According to r²SCAN with a full core hole, an O atom (neighbours Ga at 1.81 Å (which has 4 O), Ga at 1.94 Å (5 O), In at 2.29 Å (6 O), In at 2.29 Å (6 O)) in amorphous InGaZnO4 (cooled at 3 K/ps) (defect-free, quenched sample 8, 1 eV broadening, energy scale calibrated to ZnO's measured peak) (remark: such values missed their lab check; a learned potential made the glass) has an O K-edge absorption threshold (taken at a cross-section of 0.25 Mb) of 532.61 eV, a spectral centroid E_c of the oxygen K-edge absorption in the range 528 to 548 eV of 538.97 eV, an energy of the 1st of 2 peaks in the oxygen K-edge X-ray absorption spectrum of 534.3 eV and an energy position of oxygen K-edge XANES peak 2 of 2 of 537.8 eV.
At the r²SCAN with half a core hole level, an O atom (neighbours Zn at 1.79 Å (which has 3 O), Zn at 1.91 Å (4 O), Zn at 1.91 Å (4 O); 3.02 Å from the defect) at an O vacancy (charge 0; the missing O was bonded to 1 Ga and 2 Zn; nearest metals Ga at 1.5 Å, Zn at 1.5 Å, Zn at 2.2 Å, Zn at 3.2 Å and Zn at 3.6 Å) in amorphous Ga-Zn-O with Ga:Zn = 1:5 (1 eV broadening applied, energy calibrant: measured ZnO peak) (remark: such values missed their lab check; a learned potential made the glass) shows an O K-edge absorption threshold (taken at a cross-section of 0.25 Mb) of 531.29 eV, a spectral centroid E_c of the oxygen K-edge absorption in the range 528 to 548 eV of 539.02 eV, an energy of the 1st of 4 peaks in the oxygen K-edge X-ray absorption spectrum of 535.2 eV, an energy position of oxygen K-edge XANES peak 2 of 4 of 536.7 eV, a position of the 3rd of 4 oxygen K-edge X-ray absorption peaks of 544.5 eV and an O K-edge NEXAFS peak position (4th of 4) of 546.6 eV.
According to r²SCAN with half a core hole, an O atom (neighbours Ga at 1.85 Å (which has 4 O), In at 2.22 Å (5 O), In at 2.34 Å (6 O)) in a-InGaZnO (In:Ga:Zn = 2:1:3) (quenched sample no. 1, free of defects, convolved with a 1 eV broadening function, energies calibrated on the observed peak of ZnO) (remark: such values missed their lab check; a learned potential made the glass) has an O K-edge absorption threshold (taken at a cross-section of 0.25 Mb) of 531.08 eV, a spectral centroid E_c of the oxygen K-edge absorption in the range 528 to 548 eV of 538.38 eV, an energy of the 1st of 3 peaks in the oxygen K-edge X-ray absorption spectrum of 533.1 eV, an energy position of oxygen K-edge XANES peak 2 of 3 of 536.9 eV and a position of the 3rd of 3 oxygen K-edge X-ray absorption peaks of 538.7 eV.
At the LAK with a full core hole on r²SCAN geometries level, an O atom (neighbours Ga at 1.86 Å (which has 4 O), Ga at 1.91 Å (5 O), In at 2.17 Å (5 O)) in a-InGaZnO (In:Ga:Zn = 1:4:1) (quenched sample no. 3, free of defects, convolved with a 1 eV broadening function, energies calibrated on the observed peak of ZnO) (remark: such values missed their lab check; a learned potential made the glass) shows an O K-edge absorption threshold (taken at a cross-section of 0.25 Mb) of 532.04 eV, a spectral centroid E_c of the oxygen K-edge absorption in the range 528 to 548 eV of 538.81 eV, an energy of the 1st of 5 peaks in the oxygen K-edge X-ray absorption spectrum of 534.8 eV, an energy position of oxygen K-edge XANES peak 2 of 5 of 538.2 eV, a position of the 3rd of 5 oxygen K-edge X-ray absorption peaks of 539.5 eV and an O K-edge NEXAFS peak position (4th of 5) of 540.8 eV.
According to r²SCAN with a full core hole, an O atom (neighbours Zn at 1.94 Å (which has 4 O), Zn at 1.98 Å (4 O), Zn at 2.00 Å (4 O), In at 2.16 Å (6 O)) in amorphous In-Zn-O with In:Zn = 1:2 (quenched sample no. 3, free of defects, convolved with a 1 eV broadening function, energies calibrated on the observed peak of ZnO) (remark: such values missed their lab check; a learned potential made the glass) has an O K-edge absorption threshold (taken at a cross-section of 0.25 Mb) of 532.29 eV, a spectral centroid E_c of the oxygen K-edge absorption in the range 528 to 548 eV of 538.75 eV, an energy of the 1st of 3 peaks in the oxygen K-edge X-ray absorption spectrum of 534.2 eV, an energy position of oxygen K-edge XANES peak 2 of 3 of 537.6 eV and a position of the 3rd of 3 oxygen K-edge X-ray absorption peaks of 545.3 eV.
According to r²SCAN with half a core hole, an O atom (of a hydroxyl; neighbours Zn at 2.04 Å (which has 4 O), In at 2.20 Å (6 O), Zn at 2.25 Å (4 O); H at 0.965 Å; 0.97 Å from the defect) at interstitial H (charge +1; as a hydroxyl; nearest metals Zn at 2.6 Å, In at 2.7 Å, Zn at 2.8 Å, In at 2.9 Å and In at 3.2 Å) in amorphous In-Zn-O with In:Zn = 5:1 (1 eV broadening applied, energy calibrant: measured ZnO peak) (remark: such values missed their lab check; a learned potential made the glass) has an O K-edge absorption threshold (taken at a cross-section of 0.25 Mb) of 533.78 eV, a spectral centroid E_c of the oxygen K-edge absorption in the range 528 to 548 eV of 539.71 eV, an energy of the 1st of 3 peaks in the oxygen K-edge X-ray absorption spectrum of 536.1 eV, an energy position of oxygen K-edge XANES peak 2 of 3 of 538.2 eV and a position of the 3rd of 3 oxygen K-edge X-ray absorption peaks of 545.1 eV.
At the r²SCAN with a full core hole level, an O atom (neighbours Zn at 1.93 Å (which has 4 O), Zn at 2.07 Å (3 O), In at 2.16 Å (6 O), In at 2.41 Å (6 O); 3.54 Å from the defect) at an O vacancy (charge 0; the missing O was bonded to 1 In and 2 Zn; nearest metals Zn at 1.7 Å, In at 1.8 Å, Zn at 2.4 Å, In at 3.5 Å and In at 3.5 Å) in amorphous In-Zn oxide (In:Zn = 2:1) (1 eV broadening, energy scale calibrated to ZnO's measured peak) (remark: such values missed their lab check; a learned potential made the glass; includes a lasting rearrangement of the glass) shows an O K-edge absorption threshold (taken at a cross-section of 0.25 Mb) of 531.52 eV, a spectral centroid E_c of the oxygen K-edge absorption in the range 528 to 548 eV of 538.44 eV, an energy of the 1st of 4 peaks in the oxygen K-edge X-ray absorption spectrum of 533.3 eV, an energy position of oxygen K-edge XANES peak 2 of 4 of 537.4 eV, a position of the 3rd of 4 oxygen K-edge X-ray absorption peaks of 541.9 eV and an O K-edge NEXAFS peak position (4th of 4) of 544.2 eV.
According to LAK with a full core hole on r²SCAN geometries, an O atom (neighbours Ga at 1.86 Å (which has 4 O), Ga at 1.87 Å (4 O), Ga at 1.89 Å (5 O)) in amorphous Ga-Zn-O with Ga:Zn = 2:1 (quenched sample no. 5, free of defects, convolved with a 1 eV broadening function, energies calibrated on the observed peak of ZnO) (remark: such values missed their lab check; a learned potential made the glass) has an O K-edge absorption threshold (taken at a cross-section of 0.25 Mb) of 533.34 eV, a spectral centroid E_c of the oxygen K-edge absorption in the range 528 to 548 eV of 539.07 eV, an energy of the 1st of 2 peaks in the oxygen K-edge X-ray absorption spectrum of 534.7 eV and an energy position of oxygen K-edge XANES peak 2 of 2 of 537.3 eV.